Calculated properties

ScTaNbO2N3 (space group Cmc21), gap: HSE06, wavelength: 238, period: 100, width: 30, height: 150 | r²SCAN with the gap of HSE06, with independent particles | n_film(238 nm): 2.68 | extinction coefficient κ of the film at a wavelength of 238 nm: 1.35